Simulation summary

otherwise H-covered 3C-SiC(001)-2×1, reaction C2H2(g) → C2H2* (addition to dangling bonds; one C atom bonds to each site) at the two atoms of one dimer (bare Si and bare Si), 1.52 nm² cell by r2SCAN+rVV10 (remark: the saddle may be that of another motion) -> distance between C and Si at the transition state, the shorter of two bonds the reaction forms 1.87 Å, distance between C and Si at the transition state, the longer of two bonds the reaction forms 4.29 Å, lower limit of the transition-state imaginary frequency 59 cm⁻¹